Computed values

Within harmonic transition-state theory on optB88-vdW//rev-vdW-DF2, W(CH2)(CH3)5* → W(CH3)5* + CH2* on W(110) (remark: the same calculation in rev-vdW-DF2 missed its lab check on barriers; a lower path, on which other bonds change too, may exist; a reactant or product has no intact minimum) is found to have a log₁₀(k_−1/s⁻¹), reverse step, per site with θ = 1 for each reacting adsorbate, T = 300 °C of -1.0.